Computed values

Crystal & Space group & System & Theory & Remark & Result & observed \\
\hline
Cd4GeSiO8 & P2/m & +1.6% biaxial strain in the (010) plane & DFT (LDA) & - & computed band gap 0.61 eV & - \\
AuZn₃ & Pmm2 & - & AM05 & - & lowest optical phonon at the zone centre (negative if imaginary) 95.64 cm⁻¹ & - \\
Sc₂AsSb & R3̄m & - & mBEEF & - & formation energy -1.24 eV/atom & - \\
KO₃I & P2₁/m & - & SevenNet-0 (machine-learned potential) & doubtful: it relaxed to a cell whose proportions differ from the given one's by over 8% & formation energy -1.02 eV/atom & formation enthalpy = -508.2 kJ/mol, or -1.053 eV/atom (monoclinic, 298 K) \\